DFT results

Task: estimate the r2SCAN result for CsRe12Si10Sb2 [P4/mmm].
Answer: theoretical bandgap energy 0.00 eV

Task: estimate the r2SCAN result for Ga3Ni8Sn10Zn3 [R3m].
Answer: formation energy per atom -0.19 eV atom⁻¹

Q: What does r2SCAN give for EuLa2O2 [I4/mmm]?
A: The largest atom-resolved magnetic moment is 7.44 μ_B, the saturation magnetization is 0.00 T, the magnitude of the spin polarisation of the Fermi-level density of states is 0.00 % and the lowest energy among non-FM spin configurations, referenced to FM is -8.3 meV per magnetic atom.

Task: estimate the r2SCAN+rVV10 result for AsCdSeY [P-3].
Answer: K_0 58 GPa

Q: What does r2SCAN+rVV10 give for the (103) BO4Ta surface [Imma]?
A: The surface energy per unit area is 0.83 J m⁻².

Q: What does r2SCAN give for Al13Li12O26 [P-1]?
A: The density is 3.39 g/cm^3, the ΔE vs. competing phases is 37 meV/atom, the cohesive energy E_c is 5.66 eV atom⁻¹ and the DOS at the Fermi level is 0.21 per eV per atom.

Q: What does r2SCAN give for Be2CuPt [P2_1]?
A: The formation energy per atom is -0.41 eV atom⁻¹.

Task: estimate the r2SCAN+rVV10 result for Cs2K2Ba5O7 [P-3m1].
Answer: V/N 23.2 Å3/atom

Task: estimate the r2SCAN result for Ca3Cu2LaSi6Sr2Zn4 [C2/m].
Answer: density 4.21 g/cm^3, ΔE vs. competing phases 11 meV/atom, cohesive energy E_c 3.61 eV atom⁻¹ and DOS at the Fermi level 0.16 per eV per atom

Task: estimate the r2SCAN+rVV10 result for As7Hg7MoP6 [R3] (remark: the magnetic order is undecided).
Answer: net magnetic moment μ 0.14 Bohr magnetons per atom

Task: estimate the r2SCAN result for CuAl3O6 [Pna21].
Answer: largest atom-resolved magnetic moment 1.03 μ_B, saturation magnetization 0.00 T and lowest energy among non-FM spin configurations, referenced to FM -4 meV per magnetic atom

Q: What does r2SCAN give for GeIr2O6 [P4_2/mnm]?
A: The formation energy per atom is -1.19 eV atom⁻¹.

Task: estimate the RPBE result for the (001) surface of Ni3InBi [Pnma] (slab: large).
Answer: H adsorption energy (RPBE) -0.61 eV, Cl adsorption energy (RPBE) -1.01 eV and hydrogen adsorption energy minus chlorine adsorption energy calculated with the RPBE functional 0.40 eV

Q: What does PBEsol give for Pt3Ga2Te2 [R-3m]?
A: The density is 12.23 g/cm^3, the ΔE vs. competing phases is 179 meV/atom and the DOS at the Fermi level is 0.47 per eV per atom.

Task: estimate the r2SCAN result for the (100) C2CaO4 surface [Pmna].
Answer: surface energy per unit area 0.27 J m⁻²

Q: What does r2SCAN give for Al3F11 [C2/m]?
A: The net magnetic moment μ is 0.00 Bohr magnetons per atom.

Task: estimate the r2SCAN result for BCaO5Sb [C2/c].
Answer: density 4.85 g/cm^3, ΔE vs. competing phases 105 meV/atom and cohesive energy E_c 5.44 eV atom⁻¹

Task: estimate the r2SCAN result for N10Si2Ta2Ti5 [R-3m].
Answer: formation energy per atom -1.59 eV atom⁻¹

Task: estimate the r2SCAN result for AlAsCa2O6 [P2_1/c].
Answer: net magnetic moment μ 0.00 Bohr magnetons per atom

Q: What does r2SCAN give for Ba3Ga2N4 [Pnna]?
A: The G is 32 GPa and the tensile modulus is 84 GPa.

Q: What does r2SCAN give for AsBSi2 [I-42d]?
A: The formation energy per atom is -0.09 eV atom⁻¹.

Q: What does r2SCAN give for Re3WZr2 [R-3m]?
A: The G is 64 GPa and the tensile modulus is 177 GPa.

Q: What does HSE06 give for N2SiTi [Pmma]?
A: The theoretical direct gap E_g^dir is 1.30 eV.

Q: What does r2SCAN give for C5HfW4 [P6_3/mmc]?
A: The density is 15.09 g/cm^3, the ΔE vs. competing phases is 47 meV/atom, the cohesive energy E_c is 7.94 eV atom⁻¹ and the DOS at the Fermi level is 0.10 per eV per atom.